Relaxed structures from a DFT study of P on Ge's site next to a vacancy of Si in SiGe (F-43m); an ordered alloy

They can include metastable forms, forms that only their symmetry keeps from distorting, and reference structures, such as a clean host or a free molecule. Many lattices were held, and may come from another functional. Learned potentials proposed many of the starting structures, and made any amorphous part.

A supercell with the defect (31 Ge, 1 P and 31 Si atoms, charge -1, net moment 2 μB), relaxed in r2SCAN:
63
Lattice="-0.0001 0 -11.0936 11.0935 0 0.0001 0 -11.0935 0" pbc="T T T"
Ge 8.358 -8.368 -11.071
Ge 0.016 -5.537 -11.08
Ge 5.549 -5.547 -11.088
Ge 2.722 -2.751 -11.064
Ge 5.584 -0.02 -11.075
Ge 8.424 -2.746 -10.95
Si 1.351 -9.745 -9.806
Si 7 -9.778 -9.661
Si 4.15 -6.929 -9.69
Si 9.704 -6.929 -9.704
Si 6.947 -4.161 -9.688
Si 1.273 -4.066 -9.651
Si 4.16 -1.392 -9.703
Ge 10.766 -2.547 -8.544
Ge 11.085 -8.355 -8.351
Ge 2.727 -5.512 -8.354
Ge 5.561 -8.348 -8.337
Ge 8.32 -5.556 -8.292
Ge 5.537 -2.791 -8.304
Ge 8.424 -0.144 -8.345
Ge 2.722 -0.03 -8.344
Si 4.142 -9.723 -6.961
Si 1.378 -6.934 -6.959
Si 9.731 -4.108 -6.986
Si 1.275 -1.443 -7.027
Si 9.705 -9.748 -6.95
Si 6.924 -6.953 -6.929
Si 4.125 -4.165 -6.93
Si 6.947 -1.409 -6.933
Ge 2.777 -8.313 -5.569
Ge 11.076 -5.518 -5.576
Ge 2.728 -2.741 -5.582
Ge 0.017 -0.015 -5.557
Ge 8.326 -8.335 -5.548
Ge 5.537 -5.545 -5.549
Ge 8.321 -2.802 -5.538
Ge 5.55 -0.007 -5.548
Si 1.399 -9.704 -4.175
Si 4.161 -6.935 -4.159
Si 9.717 -6.921 -4.173
Si 1.379 -4.136 -4.161
Si 4.15 -1.404 -4.165
Si 9.705 -1.39 -4.165
Si 6.959 -9.725 -4.141
Si 6.924 -4.166 -4.142
Ge 2.792 -11.075 -2.776
Ge 0.021 -8.3 -2.794
Ge 5.564 -8.321 -2.774
Ge 2.776 -5.526 -2.781
Ge 8.326 -5.546 -2.759
Ge 5.561 -2.758 -2.747
Ge 11.085 -2.743 -2.739
Ge 8.358 -0.023 -2.726
Si 4.197 -9.717 -1.377
Si 9.814 -9.728 -1.366
Si 6.959 -6.954 -1.37
Si 1.398 -6.919 -1.389
Si 4.142 -4.134 -1.372
Si 9.703 -4.143 -1.346
Si 6.999 -1.434 -1.317
Si 1.351 -1.289 -1.35
P 11.079 -11.081 -0.014
Ge 2.791 -8.319 -0.02

A supercell with the defect (31 Ge, 1 P and 31 Si atoms, charge -1, net moment 2 μB), relaxed in HSE06:
63
Lattice="-0.0001 0 -11.0936 11.0935 0 0.0001 0 -11.0935 0" pbc="T T T"
Ge 8.361 -8.37 -11.073
Ge 0.017 -5.538 -11.079
Ge 5.55 -5.548 -11.088
Ge 2.719 -2.751 -11.064
Ge 5.582 -0.018 -11.077
Ge 8.422 -2.75 -10.953
Si 1.349 -9.747 -9.811
Si 6.997 -9.775 -9.664
Si 4.148 -6.928 -9.692
Si 9.705 -6.929 -9.705
Si 6.946 -4.163 -9.686
Si 1.27 -4.064 -9.651
Si 4.158 -1.39 -9.704
Ge 10.758 -2.547 -8.544
Ge 11.088 -8.356 -8.352
Ge 2.726 -5.51 -8.352
Ge 5.56 -8.347 -8.335
Ge 8.321 -5.557 -8.291
Ge 5.537 -2.789 -8.306
Ge 8.422 -0.142 -8.342
Ge 2.72 -0.03 -8.344
Si 4.142 -9.723 -6.961
Si 1.38 -6.935 -6.959
Si 9.73 -4.111 -6.983
Si 1.272 -1.442 -7.029
Si 9.709 -9.746 -6.949
Si 6.924 -6.952 -6.929
Si 4.125 -4.163 -6.931
Si 6.945 -1.41 -6.931
Ge 2.779 -8.315 -5.568
Ge 11.081 -5.521 -5.573
Ge 2.726 -2.742 -5.584
Ge 0.018 -0.015 -5.555
Ge 8.327 -8.336 -5.549
Ge 5.538 -5.545 -5.549
Ge 8.321 -2.803 -5.536
Ge 5.55 -0.007 -5.547
Si 1.4 -9.704 -4.175
Si 4.162 -6.934 -4.16
Si 9.717 -6.921 -4.173
Si 1.38 -4.135 -4.159
Si 4.148 -1.402 -4.166
Si 9.705 -1.39 -4.165
Si 6.96 -9.725 -4.141
Si 6.924 -4.165 -4.142
Ge 2.791 -11.075 -2.774
Ge 0.022 -8.303 -2.792
Ge 5.566 -8.32 -2.775
Ge 2.779 -5.527 -2.78
Ge 8.327 -5.545 -2.759
Ge 5.559 -2.759 -2.748
Ge 11.088 -2.742 -2.738
Ge 8.361 -0.022 -2.724
Si 4.196 -9.714 -1.38
Si 9.819 -9.731 -1.363
Si 6.96 -6.954 -1.37
Si 1.399 -6.918 -1.39
Si 4.141 -4.133 -1.371
Si 9.707 -4.144 -1.348
Si 6.997 -1.431 -1.32
Si 1.349 -1.284 -1.348
P 11.075 -11.088 -0.006
Ge 2.79 -8.32 -0.019

A supercell with the defect (31 Ge, 1 P and 31 Si atoms, charge -1, net moment 2 μB), relaxed in PBEsol:
63
Lattice="-0.0001 0 -11.0936 11.0935 0 0.0001 0 -11.0935 0" pbc="T T T"
Ge 8.355 -8.381 -11.06
Ge 0.013 -5.525 -11.08
Ge 5.554 -5.547 -11.088
Ge 2.722 -2.758 -11.059
Ge 5.597 -0.024 -11.073
P 11.077 -0.016 -11.078
Ge 8.484 -2.672 -10.865
Si 1.353 -9.749 -9.798
Si 4.15 -6.929 -9.684
Si 9.703 -6.927 -9.705
Si 6.956 -4.148 -9.697
Si 4.164 -1.392 -9.703
Si 7.014 -9.801 -9.633
Si 1.253 -4.047 -9.636
Ge 10.704 -2.456 -8.637
Ge 11.079 -8.359 -8.35
Ge 2.717 -5.506 -8.365
Ge 8.482 -0.228 -8.419
Ge 5.566 -8.35 -8.339
Ge 8.324 -5.544 -8.295
Ge 5.537 -2.795 -8.303
Ge 2.723 -0.036 -8.337
Si 9.687 -9.772 -6.973
Si 4.144 -9.724 -6.956
Si 1.375 -6.932 -6.962
Si 9.751 -4.073 -7.021
Si 1.255 -1.458 -7.046
Si 6.925 -6.951 -6.929
Si 4.114 -4.166 -6.929
Si 6.955 -1.403 -6.946
Ge 2.773 -8.311 -5.571
Ge 8.325 -8.34 -5.555
Ge 5.535 -5.542 -5.554
Ge 11.071 -5.504 -5.591
Ge 2.718 -2.732 -5.59
Ge 0.014 -0.015 -5.569
Ge 8.325 -2.801 -5.549
Ge 5.555 -0.008 -5.549
Si 1.395 -9.708 -4.174
Si 4.161 -6.937 -4.157
Si 9.717 -6.918 -4.177
Si 1.374 -4.133 -4.162
Si 4.149 -1.412 -4.166
Si 9.703 -1.389 -4.166
Si 6.965 -9.733 -4.134
Si 6.924 -4.166 -4.143
Ge 2.794 -11.073 -2.778
Ge 0.016 -8.305 -2.79
Ge 5.565 -8.321 -2.775
Ge 2.773 -5.525 -2.784
Ge 8.326 -5.54 -2.755
Ge 5.565 -2.757 -2.745
Ge 11.079 -2.745 -2.735
Ge 8.354 -0.036 -2.713
Si 4.204 -9.724 -1.37
Si 6.965 -6.961 -1.363
Si 1.394 -6.92 -1.386
Si 4.144 -4.139 -1.371
Si 9.813 -9.745 -1.349
Si 9.684 -4.12 -1.322
Si 7.014 -1.464 -1.293
Si 1.353 -1.296 -1.345
Ge 2.793 -8.319 -0.022

A supercell with the defect (31 Ge, 1 P and 31 Si atoms, charge -1, net moment 2 μB), relaxed in RPBE:
63
Lattice="-0.0001 0 -11.0936 11.0935 0 0.0001 0 -11.0935 0" pbc="T T T"
Ge 8.355 -8.38 -11.062
Ge 0.013 -5.527 -11.081
Ge 5.556 -5.545 -11.088
Ge 2.719 -2.755 -11.06
Ge 5.597 -0.023 -11.073
P 11.066 -0.016 -11.078
Ge 8.488 -2.674 -10.865
Si 1.347 -9.752 -9.804
Si 4.151 -6.928 -9.686
Si 9.702 -6.927 -9.706
Si 6.957 -4.148 -9.695
Si 4.163 -1.391 -9.704
Si 7.017 -9.802 -9.636
Si 1.251 -4.046 -9.64
Ge 10.703 -2.466 -8.626
Ge 11.08 -8.359 -8.351
Ge 2.716 -5.505 -8.364
Ge 8.487 -0.228 -8.417
Ge 5.567 -8.353 -8.339
Ge 8.323 -5.547 -8.293
Ge 5.536 -2.794 -8.303
Ge 2.719 -0.035 -8.34
Si 9.689 -9.77 -6.972
Si 4.143 -9.726 -6.958
Si 1.375 -6.934 -6.962
Si 9.749 -4.078 -7.016
Si 1.254 -1.455 -7.046
Si 6.924 -6.952 -6.928
Si 4.115 -4.166 -6.929
Si 6.958 -1.404 -6.946
Ge 2.775 -8.312 -5.572
Ge 8.325 -8.341 -5.555
Ge 5.534 -5.543 -5.553
Ge 11.075 -5.506 -5.589
Ge 2.717 -2.733 -5.59
Ge 0.014 -0.014 -5.567
Ge 5.557 -0.008 -5.551
Ge 8.324 -2.804 -5.547
Si 1.397 -9.707 -4.175
Si 4.161 -6.937 -4.158
Si 9.716 -6.917 -4.177
Si 1.375 -4.133 -4.16
Si 4.151 -1.409 -4.166
Si 9.703 -1.389 -4.166
Si 6.965 -9.732 -4.135
Si 6.923 -4.167 -4.142
Ge 2.793 -11.073 -2.776
Ge 0.017 -8.304 -2.791
Ge 5.565 -8.321 -2.775
Ge 2.774 -5.524 -2.783
Ge 8.325 -5.54 -2.754
Ge 5.566 -2.757 -2.742
Ge 11.08 -2.744 -2.734
Ge 8.355 -0.034 -2.714
Si 4.204 -9.723 -1.371
Si 9.816 -9.744 -1.351
Si 6.964 -6.96 -1.364
Si 1.396 -6.919 -1.387
Si 4.142 -4.137 -1.369
Si 9.685 -4.121 -1.324
Si 7.017 -1.46 -1.293
Si 1.347 -1.29 -1.342
Ge 2.792 -8.32 -0.022
